At the r²SCAN+rVV10 level, C18H18N4O8S2Zn in P-1 shows a m_e* of 23.00 m_0.

At the r²SCAN level, NaAsO3NH3 in P63 shows a m_e* of 0.50 m_0.

At the r²SCAN+U level, MnZnBaF7 in P21/c shows a m_e* of 9.40 m_0.

According to r²SCAN, CsPbB3F12 in Cm has a m_e* of 4.10 m_0.

At the r²SCAN+rVV10 level, CdBrF in P21/m shows a m_e* of 0.36 m_0.

At the r²SCAN+U level, VGaLiO4 in C2/m shows a m_e* of 3.30 m_0.

At the r²SCAN level, AuPdRb2O4 in Amm2 shows a m_e* of 5.90 m_0.

At the r²SCAN+rVV10 level, MgSrBaSbAs in Cmc21 shows a m_e* of 0.46 m_0.

At the r²SCAN+rVV10 level, C8H15Cl3N2O4 in P21 shows a m_e* of 12.00 m_0.

At the r²SCAN level, Pu3SrCs2O12 in R-3m shows a m_e* of 8.20 m_0.

According to r²SCAN+U, TiCs2F5 in Pmmm has a m_e* of 17.00 m_0.

According to r²SCAN, RaSr2OsO6(O2) in P2/m has a m_e* of 1.30 m_0.

According to r²SCAN+U+rVV10, VCrCsCl6 in P312 has a m_e* of 21.00 m_0.

At the r²SCAN+rVV10 level, HgLiKTe2 in I-4m2 shows a m_e* of 0.15 m_0.

According to r²SCAN+rVV10, S2I2O11 in Pna21 has a m_e* of 2.70 m_0.

At the r²SCAN level, CaGaSbO5 in C2/c shows a m_e* of 0.37 m_0.

At the r²SCAN+rVV10 level, C24H36N2O6 in P-1 shows a m_e* of 3.90 m_0.

According to r²SCAN, MnRbIO6 in P312 has a m_e* of 2.60 m_0.

At the r²SCAN level, Ag2SO3 in P21/c shows a m_e* of 1.90 m_0.

According to r²SCAN+U, BaV6O11 in Cmcm has a m_e* of 3.80 m_0.

At the r²SCAN+rVV10 level, C3H7O5P in P21/c shows a m_e* of 5.90 m_0.

At the r²SCAN level, InN3O9 in Cc shows a m_e* of 13.00 m_0.

According to r²SCAN+rVV10, AlSeCl in C2/m has a m_e* of 0.43 m_0.

According to r²SCAN+rVV10, C10H14Cl4N4Zn in C2/c has a m_e* of 6.40 m_0.

At the r²SCAN+U level, MgMo2O4 in Cm shows a m_e* of 2.80 m_0.

According to r²SCAN+rVV10, Ga2HgTe2S2 in C2 has a m_e* of 0.22 m_0.

According to r²SCAN+rVV10, Ac2YRb3S6 in C2/m has a m_e* of 0.60 m_0.

According to r²SCAN, KNa5H6 in C2/m has a m_e* of 0.55 m_0.

At the r²SCAN level, Zr(C2O4)(OH)2 in C2/c shows a m_e* of 2.90 m_0.

According to r²SCAN+rVV10, C4H10DyN3O12 in P-1 has a m_e* of 43.00 m_0.

According to r²SCAN+rVV10, NpNaCl5 in C2/c has a m_e* of 8.70 m_0.

According to r²SCAN+rVV10, CuLaTe2 in P21/c has a m_e* of 0.52 m_0.